{"compound": "YLuCl6", "space_group": "C2", "system": "sheet, 4 layers", "method": "PBE+D3(BJ)", "mean distance to the closest neighbouring atom [Å]": 2.601, "geometric thickness (center to center of the outermost atoms) [Å]": 20.88, "average interlayer spacing [Å]": 5.970}
{"compound": "hexagonal Laves phase Be2Fe(10-10) surface", "system": "thickness t = 7.2 Å", "method": "PBEsol", "mean distance to the closest neighbouring atom [Å]": 2.138, "distance between the top and bottom atomic planes of the slab [Å]": 6.214, "shortest interatomic distance d_min [Å]": 1.962}
{"compound": "ordered LaGa0.5Al0.5O3(11-20) surface", "space_group": "R-3, no. 148", "system": "thickness t = 5.4 Å", "method": "LDA", "mean distance to the closest neighbouring atom [Å]": 1.937, "distance between the top and bottom atomic planes of the slab [Å]": 4.696, "shortest interatomic distance d_min [Å]": 1.800}
{"compound": "LiMg2Sn(0 1 0) surface", "space_group": "Cm, no. 8", "system": "thickness t = 8.3 Å", "method": "LDA", "mean distance to the closest neighbouring atom [Å]": 2.867, "distance between the top and bottom atomic planes of the slab [Å]": 8.247, "shortest interatomic distance d_min [Å]": 2.561}
{"compound": "SnPt2S6", "space_group": "P-31m, no. 162", "system": "nanosheet, 1 layer thick", "method": "r²SCAN+D3(BJ)", "mean distance to the closest neighbouring atom [Å]": 2.408, "geometric thickness (center to center of the outermost atoms) [Å]": 2.640, "a-axis lattice constant [Å]": 6.167}
{"compound": "YTaO4", "space_group": "P21", "system": "(100) surface, 15.5 Å film", "method": "PBE", "mean distance to the closest neighbouring atom [Å]": 2.016, "distance between the top and bottom atomic planes of the slab [Å]": 14.80, "shortest interatomic distance d_min [Å]": 1.843}
{"compound": "ordered Mg0.6Zn0.4O(0 1 0) surface", "space_group": "Immm, no. 71", "system": "thickness t = 6.4 Å", "method": "PBEsol", "mean distance to the closest neighbouring atom [Å]": 2.100, "distance between the top and bottom atomic planes of the slab [Å]": 4.325, "shortest interatomic distance d_min [Å]": 2.074}
{"compound": "Bi2Sb2Se3Te3", "space_group": "Cm", "system": "(010) surface, 6.3 Å film", "method": "PBE", "mean distance to the closest neighbouring atom [Å]": 2.732, "distance between the top and bottom atomic planes of the slab [Å]": 4.734, "shortest interatomic distance d_min [Å]": 2.499}
{"compound": "rock salt titanium nitride(1 1 0) surface", "system": "thickness t = 4.5 Å", "method": "PBEsol", "mean distance to the closest neighbouring atom [Å]": 2.042, "distance between the top and bottom atomic planes of the slab [Å]": 2.934, "shortest interatomic distance d_min [Å]": 1.995}
{"compound": "Ga6Te3SeS2", "system": "nanosheet", "method": "r2SCAN", "mean distance to the closest neighbouring atom [Å]": 2.478, "geometric thickness (center to center of the outermost atoms) [Å]": 4.879, "a-axis lattice constant [Å]": 6.717, "mean bond length at the Se site for 3-fold coordination [Å]": 2.534, "mean bond length at the S site for 3-fold coordination [Å]": 2.409}
{"compound": "1T-VTe2", "space_group": "P-3m1", "system": "sheet, 1 layer", "method": "PBE+D3(BJ)", "mean distance to the closest neighbouring atom [Å]": 2.682, "geometric thickness (center to center of the outermost atoms) [Å]": 3.508, "a-axis lattice constant [Å]": 3.515}
{"compound": "CsBiF6 (cesium hexafluorobismuthate)", "space_group": "R-3, no. 148", "system": "(11-20) surface plane, thickness t = 8.0 Å", "method": "PBEsol", "mean distance to the closest neighbouring atom [Å]": 2.140, "distance between the top and bottom atomic planes of the slab [Å]": 7.273, "shortest interatomic distance d_min [Å]": 2.000}
{"compound": "Ge3C(10-10) surface", "space_group": "P6_3mc, no. 186", "system": "thickness t = 12.5 Å", "method": "PBEsol", "mean distance to the closest neighbouring atom [Å]": 2.111, "distance between the top and bottom atomic planes of the slab [Å]": 11.08, "shortest interatomic distance d_min [Å]": 1.855}
{"compound": "TiCu", "system": "(11-20)-cut slab, ~8 Å thick, outermost Ti replaced by W", "method": "PBE", "mean distance to the closest neighbouring atom [Å]": 2.473, "geometric thickness (center to center of the outermost atoms) [Å]": 6.499, "separation between a replacement atom and the closest atom in the rest of the thin film [Å]": 2.457}
{"compound": "Co4Pd", "space_group": "Immm", "system": "(010) surface, 3.5 Å film", "method": "PBE", "mean distance to the closest neighbouring atom [Å]": 2.394, "distance between the top and bottom atomic planes of the slab [Å]": 2.402, "shortest interatomic distance d_min [Å]": 2.352}
{"compound": "TiSiN2O(0 1 0) surface", "space_group": "Cc, no. 9", "system": "thickness t = 11.6 Å", "method": "PBEsol", "mean distance to the closest neighbouring atom [Å]": 1.698, "distance between the top and bottom atomic planes of the slab [Å]": 11.21, "shortest interatomic distance d_min [Å]": 1.614}